[RPBE on rescaled r2SCAN geometries] NiSi (nickel monosilicide) (space group Pnma, orthorhombic), C-N pair (both atoms off-center substitutionals on Ni sites), MnP-type structure, 96-site supercell (remark: not checked against measurements; may include binding to the vacancies beside the guests; the two sharing one site, which wasn't tried, may be lower; the interaction reaches far, so further shells and periodic images may matter; only an order of magnitude, with no vibrational entropy): base-10 logarithm of the mass-action constant for pair formation at 100 °C (dilute solution, concentrations per host atom) = 15.9, base-10 logarithm of the mass-action constant for pair formation at 400 °C (dilute solution, concentrations per host atom) = 9.0
[PBEsol on rescaled r2SCAN geometries] Ir (space group Fm-3m), Mn-H pair (Mn on Ir's site and interstitial H), 108-site supercell (remark: not checked against measurements; only an order of magnitude, with no vibrational entropy): base-10 logarithm of the mass-action constant for pair formation at 100 °C (dilute solution, concentrations per host atom) = 3.0, base-10 logarithm of the mass-action constant for pair formation at 400 °C (dilute solution, concentrations per host atom) = 2.2
[RPBE on rescaled r2SCAN geometries] Ru (ruthenium) (space group P6₃/mmc, hexagonal), pair of off-center substitutional F atoms on Ru sites, 96-atom host supercell (remark: not checked against measurements; may include binding to the vacancy beside F; the two sharing one site, which wasn't tried, may be lower; only an order of magnitude, with no vibrational entropy): base-10 logarithm of the mass-action constant for pair formation at 100 °C (dilute solution, concentrations per host atom) = 19.7, base-10 logarithm of the mass-action constant for pair formation at 400 °C (dilute solution, concentrations per host atom) = 10.9
[r2SCAN meta-GGA] Cu (space group Fm-3m), Mo-Mo pair (Mo on Cu's site), 108-site supercell (remark: not checked against measurements; the interaction reaches far, so further shells and periodic images may matter; only an order of magnitude, with no vibrational entropy): base-10 logarithm of the mass-action constant for pair formation at 100 °C (dilute solution, concentrations per host atom) = 16.1, base-10 logarithm of the mass-action constant for pair formation at 400 °C (dilute solution, concentrations per host atom) = 9.3
[RPBE on rescaled r2SCAN geometries] CuAl₂ (copper dialuminide) (space group I4/mcm, tetragonal), Mn_Cu–Mn_Cu defect pair, structure: θ phase, supercell size: 96 sites (remark: not checked against measurements; the functionals find different magnetic states; only an order of magnitude, with no vibrational entropy): base-10 logarithm of the mass-action constant for pair formation at 100 °C (dilute solution, concentrations per host atom) = 3.7, base-10 logarithm of the mass-action constant for pair formation at 400 °C (dilute solution, concentrations per host atom) = 2.3
[PBEsol on rescaled r2SCAN geometries] Mo (molybdenum) (space group Im3̄m, cubic), interstitial nitrogen atom paired with a substitutional sulfur atom on the molybdenum site, 108-atom host supercell (remark: not checked against measurements; the interaction reaches far, so further shells and periodic images may matter; only an order of magnitude, with no vibrational entropy): base-10 logarithm of the mass-action constant for pair formation at 100 °C (dilute solution, concentrations per host atom) = 12.9, base-10 logarithm of the mass-action constant for pair formation at 400 °C (dilute solution, concentrations per host atom) = 7.0
[RPBE on rescaled r2SCAN geometries] NiAl (space group Pm-3m), F-O pair (F off-centre on a vacant Ni site and O off-centre on a vacant Ni site), CsCl type structure, 108-site supercell (remark: not checked against measurements; may include binding to the vacancies beside the guests; the two sharing one site, which wasn't tried, may be lower; the interaction reaches far, so further shells and periodic images may matter; only an order of magnitude, with no vibrational entropy): base-10 logarithm of the mass-action constant for pair formation at 100 °C (dilute solution, concentrations per host atom) = 13.1, base-10 logarithm of the mass-action constant for pair formation at 400 °C (dilute solution, concentrations per host atom) = 7.3